Calculated properties

[DFT-PBEsol] Ti4InGeN2 (P-6m2), (11-20) surface, 7.6 Å film: surface energy per unit area = 2.07 J/m^2
[r²SCAN+D3(BJ)-ATM] Mg3Rh3Ge (R-3m), neutral Ge vacancy, 28-atom cell: near-Fermi-level density of states (DOS, window half-width ≈ 0.4 eV) = 0.282 states/eV per atom
[DD-RSH-CAM] rhombohedral MnNiF6 (R-3, No. 148), neutral Mn-on-Ni antisite, supercell of 32 atoms: calculated energy gap between occupied and unoccupied states = 2.418 eV, total spin magnetic moment of the cell = 23 Bohr magnetons, max. atomic spin moment ms = 4.305 Bohr magnetons
[DFT-HSE06] trigonal CaYCu2Ge2 (P-3m1, No. 164), neutral missing Cu atom, 24-site supercell, all Δμ = 0 relative to the elemental phases (remark: doubtful: it includes the strain energy of another functional's geometry): formation energy E_f = 1.11 eV
[DFT (LDA)] NbMoSSe3 (Pmm2), neutral Nb vacancy (next to 6 Se), 24-atom cell, from the pure elements (remark: doubtful: it includes the strain energy of another functional's geometry): formation energy E_f = 5.00 eV
[PET-OMAD-S (machine-learned potential)] TaNbCN (P3m1), Sb substituting for Ta (next to 6 C), 1 in 12: substitutional energy = 7.07 eV
[r²SCAN+D3(BJ)-ATM] cubic Pt6Pd2B (Fm-3m, No. 225), Zn on the Pt site, site fraction 1/24: near-Fermi-level density of states (DOS, window half-width ≈ 0.4 eV) = 1.063 states/eV per atom
[DFT-HSE06] tetragonal Ru2CoCuAl4(110) slab (P4mm, No. 99), 4.2 Å thick: calculated electronic band gap = 0.00 eV
[PET-OMat-S (machine-learned potential)] monoclinic ordered In0.2Ga0.8N (Cm, No. 8), Si on the Ga site (site 3 of 4), site fraction 1/12: substitutional energy = -1.11 eV
[DFT-r2SCAN] monoclinic Sc3Sb2Te (C2/c, No. 15): volume per atom = 25.6 Å^3/atom
[DFT-PBEsol] trigonal SrCaAu2Sn2 (P-3m1, No. 164): formation enthalpy = -0.75 eV atom⁻¹
[PET-OMat-S (machine-learned potential)] V12SnGe3 (Pmmm), As substituting for Ge (site 2 of 2), 1 in 6: substitutional energy = -0.42 eV
[MACE-MPA-0 (machine-learned potential)] tetragonal ordered Hg0.6Zn0.4Te (I-4m2, No. 119): Voigt–Reuss–Hill shear modulus = 15.82 GPa, E_VRH = 41.64 GPa, stiffness matrix element C11 = 64.17 GPa, stiffness matrix element C12 = 16.57 GPa, stiffness matrix element C13 = 31.56 GPa, stiffness matrix element C33 = 51.81 GPa
[DFT-HSE06] monoclinic Ta5Ru6Pt (C2/m, No. 12), neutral missing Ru atom (next to 1 Pt, 5 Ru and 7 Ta), supercell of 24 atoms: near-Fermi-level density of states (DOS, window half-width ≈ 0.4 eV) = 0.363 states/eV per atom
[DFT-PBEsol] rhombohedral Al7P6As (R3m, No. 160), neutral missing Al atom (site 2 of 7), supercell of 56 atoms (remark: doubtful: the moment doesn't fit the electron count, so bands are partly filled on this k-mesh): total spin magnetic moment of the cell = 1.222 Bohr magnetons, max. atomic spin moment ms = 0.139 Bohr magnetons
[SevenNet-0 (machine-learned potential)] tetragonal Rb2ZrBrCl5 (I4mm, No. 107): Γ-point frequency of the computational cell's topmost phonon branch = 301.7 cm⁻¹, energy relative to the composition-weighted average of Rb2ZrBr6 and Rb2ZrCl6 in their Fm-3m forms = -0.166 meV atom⁻¹
[DFT-r2SCAN] orthorhombic NpSi(001) slab (Cmcm, No. 63), 13.6 Å thick: near-Fermi-level density of states (DOS, window half-width ≈ 0.2 eV) = 1.737 states/eV per atom
[DFT-PBEsol] monoclinic Cr5Te6Se2 (C2/m, No. 12), neutral Te-on-Cr antisite (next to 2 Se and 4 Te), 26-site supercell, all Δμ = 0 relative to the elemental phases: formation energy E_f = 1.69 eV
[PET-OMat-S (machine-learned potential)] hexagonal RbZnP(11-20) slab (P6_3/mmc, No. 194), 10.1 Å thick: surface energy per unit area = 0.36 J/m^2
[DFT-PBEsol] cubic CsLiSeO4 (F-43m, No. 216) (remark: doubtful): orientationally averaged effective hole mass (harmonic average) = 2.739 m_0
[DFT-PBEsol] monoclinic BiIn3Se6 (P2_1/m, No. 11): orientationally averaged effective hole mass (harmonic average) = 1.350 m_0, Voigt–Reuss–Hill shear modulus = 14.78 GPa, E_VRH = 37.12 GPa, Poisson's ratio (Voigt–Reuss–Hill average) = 0.256, speed of sound (longitudinal, polycrystalline) = 2.647 km/s
[PET-OMAD-S (machine-learned potential)] tetragonal Rh4Zn3Sb(100) slab (I4/mmm, No. 139), 8.6 Å thick: surface energy per unit area = 1.49 J/m^2
[DFT-HSE06] monoclinic Cu2GaBS4 (C2, No. 5): volume per atom = 16.5 Å^3/atom
[DFT-HSE06] V4WRu, slab cut parallel to the (110) plane, thickness ~8 Å, Os replacing the outermost Ru atoms: calculated electronic band gap = 0.00 eV
[DFT-PBEsol] orthorhombic NbNiGe(010) slab (Pnma, No. 62), 3.7 Å thick: surface energy per unit area = 2.24 J/m^2
[DFT-PBEsol] tetragonal ordered Ti2Ge0.5Si0.5 (P4/mcc, No. 124): compression modulus = 144 GPa
[DFT-PBEsol] beta-bismuth iron oxide(100) slab, 11.1 Å thick (remark: not the ground state): calculated electronic band gap = 0.00 eV
[MACE-MPA-0 (machine-learned potential)] orthorhombic Ir2Si (Pnma, No. 62), Co on the Si site, site fraction 1/8: substitutional energy = 2.20 eV
[DFT-HSE06] monoclinic Mg2ScZn9 (C2/m, No. 12), neutral missing Mg atom, 36-site supercell, all Δμ = 0 relative to the elemental phases (remark: doubtful: it includes the strain energy of another functional's geometry): formation energy E_f = 1.29 eV
[r²SCAN+rVV10] monoclinic SrCuCrS3 (P2_1/m, No. 11): max. atomic spin moment ms = 2.885 Bohr magnetons
[DFT-PBEsol] triclinic Hg2Zn2STe3 (P1, No. 1): volume per atom = 28.8 Å^3/atom
[HISS+SOC] tetragonal NbNi(110) slab (P4/mmm, No. 123), 9.6 Å thick: calculated electronic band gap = 0.00 eV